DFT results

rev-vdW-DF2 gives an ordered monolayer of the amine C18H39N (R-NH2 → RNH2*, R = octadecyl) on pristine α-Al2O3(0001) (2.56 molecules/nm², 1 per cell) (remark: this kind of calculation missed its lab check; such tilts were far too large) a θ_tilt of the chains (vs surface normal) of 63 degrees. rev-vdW-DF2 predicts that an ordered monolayer of the carboxylic acid C13H26O2 (R-COOH → RCOO* + ½ H2, R = dodecyl) on clean Cu(100) single-crystal surface (3.94 molecules/nm², 1 per cell) (remark: this kind of calculation missed its lab check; such tilts were far too large) has a θ_tilt of the chains (vs surface normal) of 48 degrees.